Relaxed structures from a DFT study of these cases:
- tricarbonyl(1,3-cyclohexadiene)ruthenium adsorbed on a full inhibitor layer of aniline (bound by aniline → C6H6N* + ½ H2; 4.5 per nm²) on bare TiN(100)
- the reaction Ru(chd)(CO)3 → Ru(chd)(CO)2* + CO* (Ru(chd)(CO)3 = tricarbonyl(1,3-cyclohexadiene)ruthenium) at a full inhibitor layer of aniline (bound by aniline → C6H6N* + ½ H2; 4.5 per nm²) on bare TiN(100)
- the reaction [C6H6N]* + Ru(chd)(CO)3 → [C6H6N]Ru(chd)(CO)2* + CO (Ru(chd)(CO)3 = tricarbonyl(1,3-cyclohexadiene)ruthenium) at a full inhibitor layer of aniline (bound by aniline → C6H6N* + ½ H2; 4.5 per nm²) on bare TiN(100)
- the reaction Ru(chd)(CO)3 → C9H7O3Ru* + H* (by C-H scission, on the surface's metal atoms; Ru(chd)(CO)3 = tricarbonyl(1,3-cyclohexadiene)ruthenium) at a full inhibitor layer of aniline (bound by aniline → C6H6N* + ½ H2; 4.5 per nm²) on bare TiN(100)
- tricarbonyl(1,3-cyclohexadiene)ruthenium adsorbed on a full inhibitor layer of aniline (bound by aniline → C6H6N* + ½ H2; 4.5 per nm²), less one molecule per cell, on bare TiN(100)
- the reaction [C6H6N]* + Ru(chd)(CO)3 → [C6H6N]Ru(chd)(CO)2* + CO (Ru(chd)(CO)3 = tricarbonyl(1,3-cyclohexadiene)ruthenium) at a full inhibitor layer of aniline (bound by aniline → C6H6N* + ½ H2; 4.5 per nm²), less one molecule per cell, on bare TiN(100)
- the reaction Ru(chd)(CO)3 → C9H7O3Ru* + H* (by C-H scission, on the surface's metal atoms; Ru(chd)(CO)3 = tricarbonyl(1,3-cyclohexadiene)ruthenium) at a full inhibitor layer of aniline (bound by aniline → C6H6N* + ½ H2; 4.5 per nm²), less one molecule per cell, on bare TiN(100)
- the reaction Ru(chd)(CO)3 → Ru(chd)(CO)2* + CO* (Ru(chd)(CO)3 = tricarbonyl(1,3-cyclohexadiene)ruthenium) at a full inhibitor layer of aniline (bound by aniline → C6H6N* + ½ H2; 4.5 per nm²), less one molecule per cell, on bare TiN(100)

They can include metastable forms and reference structures, such as a clean host or a free molecule. Learned potentials proposed many of the starting structures, and made any amorphous part.

A slab (C51H50N87O3RuTi80), relaxed in r2SCAN+rVV10 with the first 80 atoms held:
272
Lattice="13.3585 0 0 0 13.3585 0 0 0 32.5" pbc="T T F"
N 0 0 6
N 6.679 0 6
Ti 4.676 0.668 6
Ti 11.355 0.668 6
N 2.672 1.336 6
N 9.351 1.336 6
Ti 0.668 2.004 6
Ti 7.347 2.004 6
N 5.343 2.672 6
N 12.023 2.672 6
Ti 3.34 3.34 6
Ti 10.019 3.34 6
N 1.336 4.008 6
N 8.015 4.008 6
Ti 6.011 4.676 6
Ti 12.691 4.676 6
N 4.008 5.343 6
N 10.687 5.343 6
Ti 2.004 6.011 6
Ti 8.683 6.011 6
N 0 6.679 6
N 6.679 6.679 6
Ti 4.676 7.347 6
Ti 11.355 7.347 6
N 2.672 8.015 6
N 9.351 8.015 6
Ti 0.668 8.683 6
Ti 7.347 8.683 6
N 5.343 9.351 6
N 12.023 9.351 6
Ti 3.34 10.019 6
Ti 10.019 10.019 6
N 1.336 10.687 6
N 8.015 10.687 6
Ti 6.011 11.355 6
Ti 12.691 11.355 6
N 4.008 12.023 6
N 10.687 12.023 6
Ti 2.004 12.691 6
Ti 8.683 12.691 6
Ti 0 0 8.112
Ti 6.679 0 8.112
N 4.676 0.668 8.112
N 11.355 0.668 8.112
Ti 2.672 1.336 8.112
Ti 9.351 1.336 8.112
N 0.668 2.004 8.112
N 7.347 2.004 8.112
Ti 5.343 2.672 8.112
Ti 12.023 2.672 8.112
N 3.34 3.34 8.112
N 10.019 3.34 8.112
Ti 1.336 4.008 8.112
Ti 8.015 4.008 8.112
N 6.011 4.676 8.112
N 12.691 4.676 8.112
Ti 4.008 5.343 8.112
Ti 10.687 5.343 8.112
N 2.004 6.011 8.112
N 8.683 6.011 8.112
Ti 0 6.679 8.112
Ti 6.679 6.679 8.112
N 4.676 7.347 8.112
N 11.355 7.347 8.112
Ti 2.672 8.015 8.112
Ti 9.351 8.015 8.112
N 0.668 8.683 8.112
N 7.347 8.683 8.112
Ti 5.343 9.351 8.112
Ti 12.023 9.351 8.112
N 3.34 10.019 8.112
N 10.019 10.019 8.112
Ti 1.336 10.687 8.112
Ti 8.015 10.687 8.112
N 6.011 11.355 8.112
N 12.691 11.355 8.112
Ti 4.008 12.023 8.112
Ti 10.687 12.023 8.112
N 2.004 12.691 8.112
N 8.683 12.691 8.112
N 13.353 0.005 10.248
Ti 4.685 0.652 10.225
Ti 11.358 0.667 10.245
N 2.675 1.332 10.248
N 9.354 1.33 10.238
Ti 0.674 2.018 10.219
Ti 7.358 1.997 10.229
N 5.342 2.677 10.239
Ti 3.32 3.345 10.224
Ti 9.999 3.353 10.233
N 1.341 4.012 10.249
Ti 6.056 4.693 10.224
Ti 12.721 4.681 10.236
N 4.011 5.345 10.243
N 10.688 5.341 10.249
Ti 1.968 6.015 10.221
Ti 8.65 6.002 10.229
Ti 4.705 7.335 10.223
Ti 11.38 7.327 10.221
N 2.681 8.011 10.239
N 9.357 8.008 10.243
Ti 0.671 8.676 10.218
Ti 7.349 8.68 10.236
N 5.338 9.358 10.241
N 12.014 9.354 10.238
Ti 3.308 10.033 10.233
Ti 9.983 10.034 10.221
Ti 12.729 11.349 10.228
Ti 6.053 11.363 10.23
N 10.687 12.024 10.246
Ti 1.98 12.688 10.233
Ti 8.643 12.683 10.221
N 6.672 0.006 10.257
N 12.019 2.678 10.252
N 8.02 4 10.258
N -0.001 6.681 10.253
N 6.683 6.686 10.262
N 1.336 10.682 10.253
N 8.015 10.68 10.255
N 4.009 12.02 10.251
Ti 9.341 1.335 12.25
Ti 5.346 2.662 12.217
Ti 4.017 5.35 12.235
Ti 2.664 8.011 12.238
Ti 9.347 8.023 12.225
Ti 5.355 9.344 12.224
Ti 12.032 9.357 12.223
Ti 10.684 12.025 12.23
N 4.638 0.673 12.316
Ti 2.645 1.36 12.28
N 0.659 2 12.269
N 7.343 1.995 12.31
Ti 12.051 2.653 12.267
N 3.368 3.341 12.333
N 10.04 3.335 12.336
N 6.014 4.677 12.331
N 12.687 4.68 12.346
Ti 10.698 5.331 12.258
N 2.019 6.028 12.336
N 8.703 6.014 12.339
N 4.661 7.352 12.339
N 11.338 7.362 12.323
N 0.668 8.669 12.289
N 7.355 8.682 12.343
N 6.003 11.353 12.329
Ti 3.986 12.03 12.255
N 2.008 12.684 12.327
N 8.685 12.698 12.329
Ti 13.349 13.34 12.3
N 11.344 0.663 12.37
Ti 1.393 4.058 12.427
N 3.352 10.02 12.352
N 10.031 10.016 12.35
N 12.674 11.355 12.363
Ti 8.037 3.996 12.504
Ti 6.663 6.666 12.522
Ti 13.321 6.702 12.513
Ti 1.346 10.667 12.487
Ti 6.648 13.343 12.486
Ti 8.047 10.685 12.556
H 9.766 1.846 14.311
H 4.804 4.79 14.415
H 10.625 6.245 14.366
H 3.195 8.735 14.373
N 6.425 0.136 14.461
N 8.004 3.86 14.481
N 1.479 4.072 14.499
N 6.654 6.758 14.518
N 13.267 6.781 14.494
N 1.165 10.497 14.463
N 8.012 10.804 14.51
H 0.811 4.801 14.744
H 7.486 11.655 14.736
H 6.92 0.969 14.77
H 9.883 8.897 14.764
H 0.413 11.084 14.803
H 5.207 11.135 14.752
C 1.906 1.742 14.904
H 2.978 1.928 14.91
C 1.023 2.856 14.882
H 7.477 4.633 14.879
H 0.77 7.146 14.899
H 7.313 7.454 14.865
C 1.415 0.447 15.01
C 0.033 0.222 15.058
H 2.1 12.967 15.055
C 12.535 1.326 15.211
C 9.086 1.793 15.162
C 13.005 2.618 15.157
C 11.138 5.859 15.246
H 12.983 12.593 15.233
H 12.333 3.461 15.293
C 2.599 8.711 15.285
H 11.484 1.156 15.388
C 8.253 2.902 15.421
C 5.012 5.182 15.407
C 4.844 11.911 15.421
C 5.424 13.194 15.357
C 12.485 6.207 15.467
C 1.563 9.652 15.457
C 5.99 6.185 15.575
C 9.327 9.115 15.675
C 8.347 10.129 15.657
H 9.797 13.231 15.809
H 9.342 5.042 16.045
C 9.202 0.744 16.068
H 5.399 1.795 16.247
C 10.386 5.235 16.235
H 3.845 7.227 16.178
C 4.989 0.793 16.298
H 3.566 3.895 16.303
C 3.03 7.916 16.34
C 4.34 4.632 16.489
H 3.62 10.564 16.542
C 3.976 11.58 16.457
C 7.681 2.975 16.713
C 13.023 5.907 16.737
C 0.973 9.723 16.738
H 0.697 6.178 16.936
C 6.279 6.577 16.901
H 10.443 7.72 16.852
C 9.662 8.469 16.859
H 0.182 10.448 16.901
C 7.723 10.452 16.882
H 6.972 11.234 16.892
H 11.517 11.235 16.928
H 7.081 3.842 16.968
H 7.029 7.344 17.066
C 4.093 0.462 17.298
C 8.565 0.801 17.3
C 3.594 12.523 17.4
C 10.947 4.907 17.461
H 11.472 0.411 17.58
C 7.842 1.949 17.625
C 2.453 8.023 17.598
C 12.273 5.262 17.704
C 4.636 5.037 17.786
C 1.417 8.937 17.784
C 11.227 11.598 17.925
H 10.14 11.69 17.891
H 3.79 1.223 18.01
C 5.616 6.012 17.977
C 9.013 8.778 18.048
C 8.043 9.779 18.049
H 8.643 13.34 18.002
H 0.551 0.445 18.177
H 10.357 4.405 18.218
H 2.918 12.246 18.199
C 11.857 12.951 18.177
H 2.809 7.407 18.413
C 13.244 13.027 18.536
H 7.369 2.028 18.597
H 4.111 4.608 18.631
H 12.069 9.688 18.551
H 12.726 5.029 18.661
H 0.953 9.041 18.759
H 5.864 6.344 18.979
H 9.271 8.254 18.96
H 7.534 10.045 18.969
C 11.641 10.59 19.007
C 0.297 12.081 19.506
H 10.763 10.251 19.558
H 1.289 12.11 19.939
C 12.626 11.203 19.977
C 11.922 1.867 20.24
O 11.824 3.008 20.163
Ru 12.05 13.323 20.354
C 10.218 12.936 20.708
H 12.876 10.589 20.836
O 9.115 12.646 20.833
C 12.736 0.014 22.143
O 13.147 0.005 23.212

A slab (C42H42N87Ti80), relaxed in r2SCAN+rVV10 with the first 80 atoms held:
251
Lattice="13.3585 0 0 0 13.3585 0 0 0 27.5" pbc="T T F"
N 0 0 6
N 6.679 0 6
Ti 4.676 0.668 6
Ti 11.355 0.668 6
N 2.672 1.336 6
N 9.351 1.336 6
Ti 0.668 2.004 6
Ti 7.347 2.004 6
N 5.343 2.672 6
N 12.023 2.672 6
Ti 3.34 3.34 6
Ti 10.019 3.34 6
N 1.336 4.008 6
N 8.015 4.008 6
Ti 6.011 4.676 6
Ti 12.691 4.676 6
N 4.008 5.343 6
N 10.687 5.343 6
Ti 2.004 6.011 6
Ti 8.683 6.011 6
N 0 6.679 6
N 6.679 6.679 6
Ti 4.676 7.347 6
Ti 11.355 7.347 6
N 2.672 8.015 6
N 9.351 8.015 6
Ti 0.668 8.683 6
Ti 7.347 8.683 6
N 5.343 9.351 6
N 12.023 9.351 6
Ti 3.34 10.019 6
Ti 10.019 10.019 6
N 1.336 10.687 6
N 8.015 10.687 6
Ti 6.011 11.355 6
Ti 12.691 11.355 6
N 4.008 12.023 6
N 10.687 12.023 6
Ti 2.004 12.691 6
Ti 8.683 12.691 6
Ti 0 0 8.112
Ti 6.679 0 8.112
N 4.676 0.668 8.112
N 11.355 0.668 8.112
Ti 2.672 1.336 8.112
Ti 9.351 1.336 8.112
N 0.668 2.004 8.112
N 7.347 2.004 8.112
Ti 5.343 2.672 8.112
Ti 12.023 2.672 8.112
N 3.34 3.34 8.112
N 10.019 3.34 8.112
Ti 1.336 4.008 8.112
Ti 8.015 4.008 8.112
N 6.011 4.676 8.112
N 12.691 4.676 8.112
Ti 4.008 5.343 8.112
Ti 10.687 5.343 8.112
N 2.004 6.011 8.112
N 8.683 6.011 8.112
Ti 0 6.679 8.112
Ti 6.679 6.679 8.112
N 4.676 7.347 8.112
N 11.355 7.347 8.112
Ti 2.672 8.015 8.112
Ti 9.351 8.015 8.112
N 0.668 8.683 8.112
N 7.347 8.683 8.112
Ti 5.343 9.351 8.112
Ti 12.023 9.351 8.112
N 3.34 10.019 8.112
N 10.019 10.019 8.112
Ti 1.336 10.687 8.112
Ti 8.015 10.687 8.112
N 6.011 11.355 8.112
N 12.691 11.355 8.112
Ti 4.008 12.023 8.112
Ti 10.687 12.023 8.112
N 2.004 12.691 8.112
N 8.683 12.691 8.112
N 13.357 0.006 10.243
Ti 4.695 0.646 10.226
Ti 11.367 0.671 10.23
N 2.676 1.333 10.249
N 9.355 1.331 10.234
Ti 0.67 2.023 10.217
Ti 7.353 2.004 10.227
N 5.341 2.675 10.242
Ti 3.323 3.348 10.229
Ti 10 3.358 10.229
Ti 6.056 4.69 10.229
Ti 12.72 4.68 10.237
N 4.01 5.344 10.248
Ti 1.965 6.013 10.229
Ti 8.646 6 10.227
Ti 4.698 7.332 10.227
Ti 11.386 7.325 10.222
N 2.681 8.01 10.246
N 9.357 8.008 10.237
Ti 0.677 8.674 10.217
Ti 7.342 8.675 10.228
N 5.334 9.357 10.245
N 12.016 9.353 10.233
Ti 3.309 10.036 10.237
Ti 9.982 10.035 10.212
Ti 12.733 11.35 10.221
Ti 6.051 11.359 10.24
N 4.01 12.02 10.25
N 10.685 12.024 10.238
Ti 1.983 12.687 10.235
Ti 8.636 12.682 10.218
N 6.674 0.003 10.26
N 12.018 2.681 10.251
N 1.341 4.012 10.252
N 8.021 4 10.258
N 10.687 5.343 10.251
N 0 6.679 10.254
N 6.679 6.683 10.261
N 1.338 10.683 10.254
N 8.012 10.679 10.263
Ti 9.353 1.341 12.22
Ti 5.347 2.658 12.225
Ti 4.016 5.347 12.243
Ti 9.349 8.028 12.213
Ti 5.349 9.339 12.23
Ti 12.035 9.358 12.213
Ti 10.68 12.028 12.209
N 4.644 0.672 12.313
N 11.338 0.662 12.347
Ti 2.644 1.358 12.271
N 0.657 2.002 12.262
N 7.356 2.004 12.311
Ti 12.046 2.654 12.276
N 3.366 3.338 12.345
N 10.037 3.329 12.344
N 6.015 4.675 12.334
N 12.677 4.68 12.338
Ti 10.685 5.334 12.254
N 8.702 6.014 12.338
N 4.658 7.351 12.345
N 11.344 7.364 12.321
Ti 2.661 8.013 12.251
N 0.667 8.67 12.287
N 7.342 8.668 12.314
N 10.046 10.018 12.322
N 12.67 11.36 12.347
Ti 3.99 12.043 12.266
N 2.006 12.69 12.332
N 8.691 12.699 12.336
Ti 13.345 13.343 12.292
Ti 1.392 4.05 12.436
N 2.015 6.025 12.356
N 3.348 10.023 12.36
N 6.019 11.335 12.37
Ti 8.038 3.983 12.541
Ti 6.669 6.667 12.516
Ti 13.317 6.699 12.535
Ti 1.342 10.679 12.476
Ti 8.029 10.662 12.54
Ti 6.659 13.339 12.517
H 4.905 4.774 14.427
H 10.59 6.727 14.409
H 3.223 8.924 14.445
N 6.426 0.226 14.451
H 9.285 1.56 14.467
N 8.044 3.938 14.513
N 1.395 4.023 14.505
N 13.269 6.721 14.515
N 6.672 6.794 14.52
N 8.407 10.437 14.492
N 1.084 10.523 14.455
H 4.592 11.627 14.512
H 9.412 10.474 14.629
H 0.74 4.776 14.713
H 7.108 0.894 14.804
H 7.653 4.825 14.826
H 7.25 7.566 14.848
H 0.285 11.066 14.761
C 1.695 1.674 14.937
C 0.876 2.829 14.883
H 0.824 6.923 14.92
H 5.845 9.839 14.925
C 13.092 0.253 15.025
C 1.121 0.411 14.997
H 2.779 1.791 14.966
H 1.755 12.896 15.015
C 12.834 2.66 15.105
H 12.64 12.633 15.148
C 12.288 1.397 15.161
H 12.207 3.54 15.231
H 11.227 1.29 15.325
C 11.002 6.294 15.314
C 2.551 8.78 15.29
C 4.473 12.395 15.278
C 5.427 0.066 15.371
C 8.899 1.858 15.44
C 5.058 5.199 15.415
C 1.428 9.623 15.422
C 12.397 6.298 15.499
C 8.28 3.112 15.578
C 5.994 6.24 15.582
C 7.787 10.32 15.714
C 6.423 10.013 15.83
H 9.075 5.916 16.154
H 3.783 7.279 16.18
H 2.881 11.341 16.236
H 9.483 0.001 16.335
H 3.661 3.858 16.309
C 10.145 5.869 16.321
C 2.908 7.9 16.306
C 3.551 12.187 16.296
C 5.335 0.935 16.481
C 9.052 0.982 16.507
C 4.385 4.644 16.492
H 6.038 1.756 16.558
C 0.686 9.527 16.62
C 12.883 5.821 16.734
H 13.168 10.159 16.742
H 9.583 10.686 16.848
C 7.887 3.467 16.889
H 0.596 5.796 16.894
C 6.237 6.673 16.905
C 8.517 10.48 16.911
H 7.408 4.426 17.048
H 6.96 7.465 17.073
H 4.753 9.692 17.121
C 5.809 9.927 17.068
C 3.496 13.031 17.396
C 4.389 0.741 17.469
C 10.641 5.408 17.532
C 2.173 7.834 17.482
C 1.056 8.656 17.626
C 12.02 5.385 17.724
C 8.639 1.347 17.78
C 4.626 5.097 17.785
C 8.072 2.609 17.957
C 5.56 6.115 17.976
C 7.9 10.389 18.146
C 6.534 10.127 18.236
H 2.768 12.859 18.179
H 4.356 1.425 18.31
H 9.967 5.065 18.307
H 2.464 7.147 18.265
H 0.457 8.604 18.528
H 8.744 0.661 18.61
H 4.101 4.664 18.627
H 12.431 5.015 18.657
H 7.742 2.92 18.942
H 5.766 6.481 18.976
H 8.489 10.532 19.044
H 6.045 10.069 19.2

A slab (C51H50N87O3RuTi80), relaxed in r2SCAN+rVV10 with the first 80 atoms held:
272
Lattice="13.3585 0 0 0 13.3585 0 0 0 32.5" pbc="T T F"
N 0 0 6
N 6.679 0 6
Ti 4.676 0.668 6
Ti 11.355 0.668 6
N 2.672 1.336 6
N 9.351 1.336 6
Ti 0.668 2.004 6
Ti 7.347 2.004 6
N 5.343 2.672 6
N 12.023 2.672 6
Ti 3.34 3.34 6
Ti 10.019 3.34 6
N 1.336 4.008 6
N 8.015 4.008 6
Ti 6.011 4.676 6
Ti 12.691 4.676 6
N 4.008 5.343 6
N 10.687 5.343 6
Ti 2.004 6.011 6
Ti 8.683 6.011 6
N 0 6.679 6
N 6.679 6.679 6
Ti 4.676 7.347 6
Ti 11.355 7.347 6
N 2.672 8.015 6
N 9.351 8.015 6
Ti 0.668 8.683 6
Ti 7.347 8.683 6
N 5.343 9.351 6
N 12.023 9.351 6
Ti 3.34 10.019 6
Ti 10.019 10.019 6
N 1.336 10.687 6
N 8.015 10.687 6
Ti 6.011 11.355 6
Ti 12.691 11.355 6
N 4.008 12.023 6
N 10.687 12.023 6
Ti 2.004 12.691 6
Ti 8.683 12.691 6
Ti 0 0 8.112
Ti 6.679 0 8.112
N 4.676 0.668 8.112
N 11.355 0.668 8.112
Ti 2.672 1.336 8.112
Ti 9.351 1.336 8.112
N 0.668 2.004 8.112
N 7.347 2.004 8.112
Ti 5.343 2.672 8.112
Ti 12.023 2.672 8.112
N 3.34 3.34 8.112
N 10.019 3.34 8.112
Ti 1.336 4.008 8.112
Ti 8.015 4.008 8.112
N 6.011 4.676 8.112
N 12.691 4.676 8.112
Ti 4.008 5.343 8.112
Ti 10.687 5.343 8.112
N 2.004 6.011 8.112
N 8.683 6.011 8.112
Ti 0 6.679 8.112
Ti 6.679 6.679 8.112
N 4.676 7.347 8.112
N 11.355 7.347 8.112
Ti 2.672 8.015 8.112
Ti 9.351 8.015 8.112
N 0.668 8.683 8.112
N 7.347 8.683 8.112
Ti 5.343 9.351 8.112
Ti 12.023 9.351 8.112
N 3.34 10.019 8.112
N 10.019 10.019 8.112
Ti 1.336 10.687 8.112
Ti 8.015 10.687 8.112
N 6.011 11.355 8.112
N 12.691 11.355 8.112
Ti 4.008 12.023 8.112
Ti 10.687 12.023 8.112
N 2.004 12.691 8.112
N 8.683 12.691 8.112
N 13.356 -0.001 10.242
Ti 4.687 0.655 10.22
Ti 11.351 0.665 10.227
N 2.676 1.33 10.239
N 9.354 1.328 10.234
Ti 0.688 2.03 10.206
Ti 7.363 1.989 10.223
N 5.343 2.676 10.237
N 12.02 2.681 10.233
Ti 3.316 3.342 10.22
Ti 9.986 3.352 10.215
N 1.339 4.015 10.247
Ti 6.059 4.687 10.223
Ti 12.721 4.693 10.217
N 4.011 5.343 10.239
N 10.687 5.352 10.249
Ti 1.968 6.014 10.221
Ti 8.654 6.024 10.241
Ti 4.708 7.336 10.231
N 2.676 8.008 10.238
Ti 0.653 8.682 10.248
N 5.34 9.356 10.242
N 12.013 9.352 10.211
Ti 3.307 10.024 10.229
Ti 10.005 10.017 10.248
Ti 12.72 11.314 10.236
Ti 6.037 11.366 10.228
N 4.009 12.019 10.246
N 10.688 12.019 10.25
Ti 1.993 12.682 10.225
Ti 8.648 12.682 10.223
N 6.675 0.003 10.259
N 8.02 4.005 10.256
N 6.683 6.684 10.267
N 13.354 6.686 10.263
Ti 11.376 7.366 10.26
N 9.358 8.014 10.271
Ti 7.358 8.68 10.261
N 1.337 10.681 10.261
N 8.014 10.682 10.259
Ti 5.349 2.663 12.215
Ti 12.045 2.666 12.21
Ti 4.008 5.348 12.223
Ti 10.689 5.345 12.247
Ti 2.649 8.014 12.249
Ti 5.356 9.337 12.232
Ti 4 12.036 12.248
Ti 10.693 12.025 12.231
Ti 13.353 13.348 12.234
N 4.637 0.669 12.31
Ti 9.36 1.319 12.255
Ti 2.645 1.35 12.274
N 0.656 1.999 12.281
N 7.354 1.993 12.287
N 3.365 3.34 12.327
N 10.046 3.345 12.298
N 6.013 4.653 12.329
N 12.673 4.671 12.316
N 2.018 6.015 12.348
N 8.7 6.005 12.346
N 11.342 7.336 12.337
Ti 9.334 8.053 12.325
N 0.689 8.672 12.319
Ti 12.044 9.357 12.306
N 3.357 10.024 12.329
N 10.016 10.037 12.342
N 5.988 11.364 12.321
N 2 12.693 12.341
N 8.696 12.703 12.342
N 11.369 0.67 12.374
N 4.666 7.345 12.35
N 7.342 8.688 12.368
N 12.694 11.382 12.359
Ti 6.646 0.031 12.526
Ti 1.38 4.023 12.464
Ti 8.055 3.976 12.497
Ti 6.659 6.617 12.518
Ti 13.332 6.66 12.527
Ti 1.365 10.692 12.51
Ti 8.008 10.733 12.49
H 10.147 2.026 14.115
H 3.224 8.656 14.186
N 1.301 3.859 14.441
H 4.651 4.658 14.426
H 10.666 6.211 14.427
N 6.434 0.418 14.465
H 3.057 1.862 14.493
N 8.108 3.738 14.474
N 6.66 6.488 14.524
N 13.323 6.566 14.512
H 6.292 8.936 14.495
C 12.143 9.215 14.46
N 1.362 10.564 14.518
N 7.971 11.004 14.49
H 5.086 11.484 14.593
H 6.939 1.254 14.745
O 9.343 8.235 14.745
H 0.665 4.561 14.803
H 8.483 11.842 14.755
C 2.07 1.623 14.905
H 7.483 4.389 14.937
H 0.877 6.819 14.889
H 7.408 7.077 14.88
C 9.525 1.831 14.984
H 0.804 11.287 14.965
C 1.132 2.663 15.077
C 2.61 8.559 15.08
C 8.558 2.793 15.348
C 11.153 5.811 15.313
H 2.56 12.942 15.272
C 5.54 0.052 15.44
C 1.837 0.364 15.438
C 5.011 4.915 15.418
C 1.749 9.623 15.424
C 4.876 12.171 15.406
H 10.682 0.124 15.533
C 12.528 6.042 15.501
C 6.414 9.427 15.454
C 6.069 5.838 15.573
O 12.189 9.057 15.58
C 7.327 10.497 15.561
H 3.568 6.742 15.662
C 9.327 8.709 15.82
C 9.918 0.823 15.854
C 13.346 2.394 15.854
H 12.61 3.177 15.999
C 2.922 7.55 15.98
H 9.31 5.138 16.142
C 0.704 0.115 16.2
H 3.587 3.614 16.335
C 10.37 5.258 16.317
C 13.155 1.148 16.424
H 5.025 8.153 16.421
C 5.277 0.892 16.543
C 4.41 4.299 16.508
C 5.719 8.964 16.55
H 3.67 10.76 16.458
C 4.112 11.745 16.484
H 5.723 1.877 16.563
C 8.073 2.727 16.674
H 0.551 12.511 16.665
C 13.067 5.687 16.758
C 1.311 9.654 16.77
O 11.537 11.588 16.831
H 0.764 5.852 16.932
C 6.517 6.059 16.899
C 7.537 11.037 16.873
H 12.281 0.975 17.041
H 7.355 3.471 17.002
C 10.632 10.884 17
H 8.031 11.998 16.951
C 9.394 0.751 17.137
H 7.335 6.757 17.055
H 0.662 10.464 17.084
C 2.466 7.596 17.289
C 8.484 1.73 17.539
C 10.928 4.877 17.532
Ru 9.405 9.569 17.477
C 4.483 0.472 17.594
C 3.914 12.56 17.59
C 12.285 5.108 17.743
H 11.344 7.57 17.727
C 1.678 8.679 17.677
C 4.848 4.56 17.801
C 5.89 9.513 17.814
H 9.712 13.335 17.823
C 5.912 5.445 17.981
H 2.74 6.818 17.991
C 6.794 10.553 17.961
H 10.312 4.421 18.298
H 4.307 1.147 18.426
C 10.848 8.27 18.388
H 3.311 12.216 18.422
H 8.076 1.706 18.544
H 4.374 4.083 18.65
H 12.745 4.826 18.684
H 9.09 6.927 18.674
H 1.33 8.751 18.7
H 5.318 9.143 18.657
H 12.561 9.491 18.674
C 9.546 7.889 18.877
H 6.904 11.051 18.918
H 6.276 5.66 18.98
C 11.773 9.055 19.291
C 8.856 8.926 19.537
C 9.553 10.17 19.64
H 7.815 8.81 19.81
H 11.457 11.132 19.851
H 12.271 8.366 19.986
C 11.013 10.154 20.048
H 8.978 11.019 19.999
H 11.084 9.996 21.131
